Computed values

LDA run on MoNi2Al (space group P6_3/mmc) finished: calculated VBM–CBM gap = 0.00 eV
r²SCAN+SOC run on Rh2CuPb (space group Fm-3m) finished: calculated VBM–CBM gap = 0.00 eV